VWRh2 (P4/mmm) by DFT-r2SCAN → reflectance (450 nm) 61 %, reflectance (550 nm) 67 %, reflectance (633 nm) 64 %, reflectance (650 nm) 63 %
intermetallic Ca4Ni2Ga3 (C2/m) by DFT-r2SCAN → reflectance (450 nm) 50 %, reflectance (550 nm) 55 %, reflectance (633 nm) 57 %, reflectance (650 nm) 58 %